DFT results

[ωB97M-V/SMD//B3LYP-D4] aqueous Ga(OH)F(H2O)-NHGa(OH)2(H2O) + HF2⁻ reaction (Ga–N cleavage, GaN cluster model), +3 explicit H₂O, c(etchant) = 1 mol/L, metal first coordinates the entering group, alternative to the most favorable path found (remark: this method missed its lab check; the metal has fewer neighbors than in many solids, so may react far more easily than its film; the metal may hold too few waters; ωB97M-V's barriers on metals are below measured ones; forms with a further bridge, which can be much lower, were left out): effective activation Gibbs energy at 25 °C (maximum rise above the lowest preceding minimum, reactants included) = 75.6 kJ mol⁻¹
[LAK on r2SCAN geometries] MgZnO2 (Pmc21) with Si on 3.12% of the Mg sites (6.6×10²⁰ cm⁻³), ordered alloy, periodic array of neutral dopants, at the undoped r2SCAN lattice, no spin-orbit coupling (remark: not checked against measurements): ratio of doped to pristine band group velocity at the Fermi level, with supercell folding corrected for = 1, spectral weight of the band crossing E_F after unfolding = 94 %, fraction of the band's weight on silicon at the Fermi surface = 0.5 %, band weight on replaced host atom (undoped, at FS) = 0.3 %